Computed values

## In- and Ta-codoped o-ZrO$_2$ (Pca2₁), In at 12.5% and Ta at 12.5% of the cation sublattice, zero pressure, one Zr$_{24}$In$_4$Ta$_4$O$_{64}$ SQS
DFT-LDA results
average low-frequency dielectric constant at constant strain: 24.7
static relative permittivity ε$_r$ along the long axis a at constant strain: 21.7
strain-clamped static dielectric constant ε$_{bb}$: 27.0
static relative permittivity ε$_r$ along the polar c-axis at constant strain: 25.6

## Al(CH3CH(CH2)CH3)2(Me-amd) adsorbed on Al/Rh-terminated RhAl(110), Me-amd: N,N'-dimethylacetamidinate
rev-vdW-DF2 results
zero-point energy change on adsorption (ΔZPE): -0.01 eV
q$_{Bader}$(ads): -0.11 e
adsorption-induced work function change at a coverage of one adsorbate per 1.77 nm²: -0.86 eV
highest adsorbate normal-mode frequency (harmonic approximation): 3075 cm^-1

## dissociative ionization of gaseous NbFCl into NbCl + F⁺ + 2 e⁻ by electron impact
CCSD(T)//ωB97X-D3(BJ) results
remark: not checked against measurements
thermodynamic threshold energy at 0 K: 23.90 eV

## Ga-doped wurtzite Al$_{0.83}$Sc$_{0.17}$N with Ga on 33.3% of cation sites, zero pressure, one Al$_{24}$Ga$_{16}$Sc$_8$N$_{48}$ SQS
DFT (PBEsol) results
cell length a: 3.203 angstrom
unit-cell edge c: 5.095 angstrom

## wurtzite AlN with B on 12.5% of the cation sites and Y on 12.5% of the cation sites, stress-free, one quasi-random Al36B6Y6N48 cell
HSE06 hybrid DFT results
remark: the same calculation in r2SCAN+rVV10 missed its lab check
piezoelectric coupling coefficient k$_t$^2: 9.2 %

## reaction Al(CH$_3$)$_2$Cl(g) + SiH$_2$Cl$_2$(g) → Al(SiHCl$_2$)(CH$_3$)Cl(g) + CH$_4$(g)
PBE0-D3(BJ)//ωB97X-D3(BJ) results
remark: not checked against measurements
enthalpy barrier at 298 K with respect to the free reactants on the singlet potential energy surface: 114.9 kJ/mol

## amorphous Al$_2$O$_3$ with 7.2 OH/nm², reaction MoF6 → MoF5* + F* at a full inhibitor layer of (dimethylamino)trimethylsilane (bound by SiMe3(NMe2) + H* → SiC3H9* + C2H7N; 2.7 per nm²), 1.11 nm² supercell, gas pressure 10 Pa
transition-state theory on HSE06-D3(BJ)//r2SCAN+rVV10 results
remark: not checked against measurements; one patch of a glass that a learned potential made; the slab has a lower form; with estimated vibrations
log₁₀ of the net reaction rate per surface site (s⁻¹) at 250 °C, side reactions ignored: -20.9
log₁₀ of the net reaction rate per surface site (s⁻¹) at 400 °C, side reactions ignored: -16.5
log₁₀ of the net reaction rate per surface site (s⁻¹) at 550 °C, side reactions ignored: -13.9

## nitrogen atom replacing tellurium in a free-standing 2H-MoTe$_2$ monolayer
r2SCAN+rVV10 results
remark: not checked against measurements
neutral defect formation energy referenced to N$_2$ gas and solid Te: 0.81 eV

## CF$_3$C(O)CC(CF$_3$)O* dissociation into CC(CF$_3$)O* and CF$_3$CO* on Ru(0001)
r2SCAN+rVV10//rev-vdW-DF2 results
remark: the same calculation in rev-vdW-DF2 missed its lab check
intrinsic activation energy of the surface step, from the adsorbed reactant: 0.67 eV

## freestanding ZrO$_2$ thin film with (111) surfaces and 5 cation layers derived from the cubic P$\bar{4}$3m structure, 2 H$_2$O adsorbed on each surface per 45 Å² cell
r2SCAN+rVV10 results
remark: not checked against measurements
bulk energy of the parent phase with respect to monoclinic P21/c bulk: 88.4 meV per cation

## free-standing HfO$_2$ slab (parent phase: polar orthorhombic Pca21, orientation: (100), cation layers: 6), polar along c, each face carrying 1 H$_2$O per 25 Å² surface cell
HSE06 on r2SCAN+rVV10 geometries results
remark: not checked against measurements; sensitive to the arrangement of H
abs(E$_{vac}$(top face) − E$_{vac}$(bottom face)): 0.00 eV
ionisation energy minus that of the adsorbate-free film (taken from the bulk valence band edge, mean of both sides): -0.81 eV

## α-quartz SiO2 in P3221, Sn on Si's site, charge 0, atom: Si with 4 O at 1.61 to 1.62 Å, 3.2 Å from the defect
r2SCAN ΔSCF results
remark: such values missed their lab check; the frozen core may make Si's shifts 10 to 20% too large
ΔBE(Si 2p) vs. defect-free bulk: -0.25 eV
Si 2p initial-state CLS vs. defect-free bulk: -0.16 eV
ΔE$_B$(Si 2p) due to final-state effects (vs. the pristine host): -0.09 eV